First-principles data

When a Ga vacancy near the interface of HfO2 on GaAs(110) (7.1 Å into the GaAs from interface 2, the lower (110) face of GaAs against HfO2, at a site bonded to 4 As) is calculated with HISS (remark: one site in one model; a metastable level in HSE06; the same calculation in HSE06 missed its lab check), the transition level above valence band of GaAs (-1/-2) is 0.58 eV. We ran HSE06 hybrid DFT on the Ga vacancy (V_Ga) near the Al2O3/Ga-terminated GaAs(001) interface (3.2 Å into the GaAs from interface 1, the upper cation-terminated (001) face of GaAs against Al2O3, at a site bonded to 4 As) (remark: one site in one model; a metastable level; includes a wider rearrangement of the stack; not converged with the cell's size; this method missed its lab check) and found that its transition level above valence band of GaAs (0/-1) is 0.92 eV, its transition level below conduction band of GaAs (0/-1) is 0.33 eV, its transition level above valence band of amorphous Al2O3 (0/-1) is 3.67 eV, its transition level below conduction band of amorphous Al2O3 (0/-1) is 1.77 eV, its transition level above valence band of GaAs (-1/-2) is 1.14 eV and its transition level below conduction band of GaAs (-1/-2) is 0.11 eV.